[DFT (PBE)] Ta2Nb2AsP3 in Cm, neutral Ta vacancy (next to 6 P), 24-atom cell, from the pure elements: defect formation energy = 4.14 eV
[DFT (PBEsol)] MgGaAlSe4 in I-4, neutral Se-on-Mg antisite, 35-atom cell, from the pure elements: defect formation energy = 3.73 eV
[SevenNet-l3i5+D3(BJ) (machine-learned potential)] Y3Sc4InN8 in Pmmm, neutral yttrium antisite on the scandium site (Y(Sc)), 32-atom cell, from the pure elements: defect formation energy = 0.29 eV
[DFT (PBEsol)] Ba2ZrTiO6 in Fm-3m, neutral titanium monovacancy (V(Ti)), 40-atom cell, from the pure elements: defect formation energy = 15.64 eV
[DFT (PBE)] HfTiGeSi3 in C2, neutral hafnium antisite on the germanium site (Hf(Ge)), 36-atom cell, from the pure elements (remark: doubtful: it includes the strain energy of another functional's geometry): defect formation energy = 1.29 eV
[PET-OMat-S+D3(BJ) (machine-learned potential)] WMoS2Se2 in P3m1, neutral S vacancy (site 2 of 4), 36-atom cell, from the pure elements: defect formation energy = 3.44 eV
[PET-OMAD-S (machine-learned potential)] moissanite-6H (silicon carbide), neutral silicon antisite on the carbon site (Si(C)) (site 1 of 3), 48-atom cell, C-rich: defect formation energy = 4.86 eV
[DFT-LDA] magnesium antimonate in P42/mnm, neutral magnesium monovacancy (V(Mg)), 36-atom cell, from the pure elements (remark: doubtful: it includes the strain energy of another functional's geometry): defect formation energy = 10.59 eV
[vdW-DF-C09] SnPtS4 in Imma, neutral Sn-on-Pt antisite, 24-atom cell, from the pure elements: defect formation energy = -0.21 eV
[DFT (PBE)] CuP2 in P21/c, neutral Cu interstitial, 24-atom cell, P-rich: defect formation energy = 2.05 eV
[DFT (PBE)] Mg3Zn4O7 in R3m, neutral magnesium monovacancy (V(Mg)) (site 1 of 3), 42-atom cell, from the pure elements: defect formation energy = 8.11 eV
[DFT (PBEsol)] Lu2LaIn5Ga4 in Pmm2, neutral indium monovacancy (V(In)) (site 2 of 5), 24-atom cell, from the pure elements: defect formation energy = 1.03 eV
[PET-OMat-S (machine-learned potential)] ThCr2Si2-type BaPd2As2 in I4/mmm, neutral palladium monovacancy (V(Pd)), 25-atom cell, from the pure elements: defect formation energy = 0.71 eV
[DFT (PBE)] Sb2Se2Te, neutral selenium monovacancy (V(Se)) (6-fold site) in a sheet, under -1.5% of biaxial strain in its plane, 35-atom cell, from the pure elements: defect formation energy = 1.65 eV
[PET-OMat-S (machine-learned potential)] CoNiAl2 in P21, neutral nickel antisite on the cobalt site (Ni(Co)), 32-atom cell, from the pure elements: defect formation energy = -0.47 eV
[PBE+D3(BJ)] Mo4S5Te3 in P3m1, neutral S vacancy (site 4 of 5), 36-atom cell, from the pure elements: defect formation energy = 3.61 eV
[DFT (PBE)] titanium monoboride in Pnma, neutral titanium monovacancy (V(Ti)), 32-atom cell, Ti-rich: defect formation energy = 5.02 eV
[MACE-MPA-0 (machine-learned potential)] Ti2SSe3 in P3m1, neutral sulfur monovacancy (V(S)), 24-atom cell, from the pure elements (remark: doubtful: it includes the strain energy of another functional's geometry): defect formation energy = 2.33 eV
[DFT (PBE)] Hf5CN4 in R-3m, neutral hydrogen in an interstitial position (H(i)), 30-atom cell, from the pure elements (remark: doubtful: it includes the strain energy of another functional's geometry): defect formation energy = 1.61 eV
[PET-OMat-S (machine-learned potential)] GaBNSb in P3m1, neutral N interstitial, 36-atom cell, from the pure elements: defect formation energy = 0.46 eV
[PBEsol+D3] SnSiO4 in P-421m, neutral silicon monovacancy (V(Si)), 24-atom cell, from the pure elements (remark: doubtful: it includes the strain energy of another functional's geometry): defect formation energy = 13.46 eV
[DFT (PBE)] La2Co2AlAs in P4mm, neutral Al vacancy, 24-atom cell, from the pure elements: defect formation energy = 2.44 eV
[DFT (PBE)] MgZn5O6 in Cm, neutral zinc monovacancy (V(Zn)) (site 4 of 5), 24-atom cell, from the pure elements: defect formation energy = 5.43 eV
[DFT (PBE)] cobalt aluminum oxide spinel, neutral cobalt monovacancy (V(Co)), 56-atom cell, from the pure elements (remark: doubtful: it includes the strain energy of another functional's geometry): defect formation energy = 1.72 eV